DFT results

Calculations on Fe in an interstitial position adjacent to substitutional Au (Feᵢ–Au_Si) in Si-I (charge -1, spin 2, about Cs symmetry, nucleus: Si with 4 Si at 2.33 to 2.43 Å and 1 Fe at 2.41 Å, 2.41 Å from the atom with the most spin, mean of 2 alike) with PBEsol on HSE06 geometries (remark: the ground state is unsure; another electronic state than HSE06's; not a gapped ground state in this method; the isotropic part lacks core polarization) yield an A_iso(²⁹Si) of 1.14 MHz and a b(²⁹Si) (A∥ = a + 2b) of 1.43 MHz.
With DD-PBE0 on HSE06 geometries, we obtain for substitutional Mg on the Si site (Mg_Si) in 3C-SiC (3C polytype, charge -1, spin 1/2, about C3v symmetry, nucleus: Si with 4 C at 1.82 to 1.90 Å, 3.78 Å from the atom with the most spin, mean of 6 alike) (remark: the isotropic part lacks core polarization) an A_iso(²⁹Si) of 2.58 MHz and a b(²⁹Si) (A∥ = a + 2b) of -0.20 MHz.